Calculated properties

Q: What does CCSD(T)//ωB97X-D3(BJ) give for the gas-phase dissociative electron attachment e⁻ + Ge(OH)(Me-amd) → Ge(Me-amd)⁻ (rearranged) + OH (Me-amd: N,N'-dimethylacetamidinato) (remark: not checked against measurements)?
A: The thermochemical threshold energy at 0 K is 4.11 eV.

Q: What does PBE0-D3(BJ)//ωB97X-D3(BJ) give for the gas-phase dissociative ionization e⁻ + SeMePh → SePh⁺ + CH3 + 2 e⁻ (remark: not checked against measurements)?
A: The thermochemical threshold energy at 0 K is 10.62 eV.

Q: What does PBE0-D3(BJ)//ωB97X-D3(BJ) give for the gas-phase ion-pair formation e⁻ + Y(NH2)(NMe2)2 → Y(NH2)(NMe2)⁺ + NMe2⁻ + e⁻ (remark: not checked against measurements)?
A: The thermochemical threshold energy at 0 K is 8.31 eV.

Q: What does CCSD(T)//ωB97X-D3(BJ) give for the gas-phase dissociative ionization e⁻ + MoCl(NCMe)2 → MoCl(NCMe)⁺ + MeCN + 2 e⁻ (NCMe: acetonitrile) (remark: not checked against measurements; some of this molecule's thresholds have a large triples correction)?
A: The thermochemical threshold energy at 0 K is 8.82 eV.

Task: estimate the r2SCAN-D4//ωB97X-D3(BJ) result for the gas-phase dissociative electron attachment e⁻ + Si(OMe)3(dmp) → Si(OMe)2(dmp)⁻ (rearranged) + OCH3 (dmp: 3-dimethylaminopropyl) (remark: not checked against measurements).
Answer: thermochemical threshold energy at 0 K 3.84 eV

Task: estimate the r2SCAN-D4//ωB97X-D3(BJ) result for the gas-phase ion-pair formation e⁻ + ZrCl2(NMe2) → ZrCl2⁻ + NMe2⁺ (rearranged) + e⁻ (remark: not checked against measurements).
Answer: thermochemical threshold energy at 0 K 8.63 eV

Q: What does PBE0-D3(BJ)//ωB97X-D3(BJ) give for the gas-phase ion-pair formation e⁻ + CoFCl(tmeda) → CoCl(tmeda)⁺ + F⁻ + e⁻ (tmeda: tetramethylethylenediamine) (remark: not checked against measurements)?
A: The thermochemical threshold energy at 0 K is 7.26 eV.

Task: estimate the r2SCAN-D4//ωB97X-D3(BJ) result for the gas-phase ion-pair formation e⁻ + Se(NH2)(NEt2) → Se(NH2)⁻ + NEt2⁺ (rearranged) + e⁻ (remark: not checked against measurements).
Answer: thermochemical threshold energy at 0 K 5.67 eV